Computed values

compound, space group, functional, modulus of elasticity in shear [GPa], modulus of elasticity [GPa]
Fe2TcO5, P-3c1, r²SCAN+U, 101, 264
ScZrTa3C5, #107, r2SCAN, 205, 492